Computed values

Task: estimate the r2SCAN+SOC result for In-site Bi in antiperovskite InLa3O (Pm-3m, no. 221) (substituted fraction x = 1/8) (remark: doubtful).
Answer: density of states within about 0.4 eV of the Fermi energy 0.765 states/eV per atom